{"formula": "BaPtAl2", "sg": "Cmcm, orthorhombic", "case": "neutral aluminum antisite on the platinum site (Al_Pt), 32-atom cell", "xc": "r2SCAN meta-GGA", "density of states within about 0.4 eV of the Fermi level [states/eV per atom]": 0.486}
{"formula": "Ca4MgS5", "sg": "Immm, orthorhombic", "xc": "mBEEF", "volume [Å³ per atom]": 22.5}
{"formula": "CaMgS2 (001) surface", "sg": "Cmcm, orthorhombic", "case": "10.9 Å film", "xc": "HSE06 hybrid DFT", "computed smallest direct gap [eV]": 4.270}
{"formula": "Ni4AgS8 (001) surface", "sg": "F-43m, cubic", "case": "14.4 Å film", "xc": "GGA-PBEsol", "work function [eV]": 5.54}
{"formula": "Al8N7P", "sg": "Cm", "case": "Si substituting for N (site 1 of 7), 1 in 14", "xc": "TASK", "net spin moment of the cell [μB]": 1, "largest spin moment on one atom [μB]": 0.198}
{"formula": "ScCuSe2 (001) surface", "sg": "C2/m, monoclinic", "case": "11.7 Å film", "xc": "HSE06 hybrid DFT", "surface energy [J/m²]": 0.22}
{"formula": "K2CdGeSeS3", "sg": "Cm", "xc": "GGA-PBEsol", "mean electron effective mass [electron masses]": 0.53}
{"formula": "RaAg2SnSe4", "sg": "I222, orthorhombic", "xc": "DD-r2SCANH", "computed widest gap near the Fermi level [eV]": 1.476, "computed gap between filled and empty levels [eV]": 1.476}
{"formula": "PtAg3", "sg": "Pm-3m, cubic", "case": "molybdenum-for-platinum substitution (Mo_Pt), 11.1% Mo", "xc": "vdW-DF2", "remark": "doubtful: a missing or small moment may come from starting with too little spin, or none", "density of states within about 0.4 eV of the Fermi level [states/eV per atom]": 0.505, "net spin moment of the cell [μB]": 0.019, "largest spin moment on one atom [μB]": 0.015}
{"formula": "Zn2SSe", "sg": "Cm, monoclinic", "case": "neutral selenium self-interstitial (Se_i), 24-atom cell", "xc": "WC", "computed widest gap near the Fermi level [eV]": 1.192, "computed gap between filled and empty levels [eV]": 1.192}
{"formula": "Ca2Pt3Zn", "sg": "R-3m, rhombohedral", "case": "neutral zinc monovacancy (V_Zn), 24-atom cell, from the pure elements", "xc": "HSE06 hybrid DFT", "remark": "doubtful: it includes the strain energy of another functional's geometry", "formation energy [eV]": 1.92}
{"formula": "Zr3Mn2Zn (110) surface", "sg": "P4/mmm, tetragonal", "case": "6.8 Å film", "xc": "r2SCAN meta-GGA", "net magnetic moment [μB per atom]": 0.56}
{"formula": "DyAl3", "case": "(111) film, about 7 Å thick, with La for the outermost Dy", "xc": "GGA-PBEsol", "mean distance to the nearest neighbour [Å]": 2.837, "height between the outermost atoms [Å]": 5.595, "distance from a replaced site to the nearest atom of the rest of the film [Å]": 3.016}
{"formula": "Ag2GaBO4 (100) surface", "sg": "I-4, tetragonal", "case": "4.8 Å film", "xc": "HSE06 hybrid DFT", "mean distance to the nearest neighbour [Å]": 1.730, "distance between the film's outermost nuclei [Å]": 3.449, "shortest distance between two atoms [Å]": 1.446}
{"formula": "SiS2 (010) surface", "sg": "Pna2_1, orthorhombic", "case": "11.6 Å film", "xc": "GAM", "electron affinity [eV]": 3.86}
{"formula": "BaPt2Al2", "sg": "I4/mmm, tetragonal", "xc": "r2SCAN meta-GGA", "formation energy [eV per atom]": -1.00}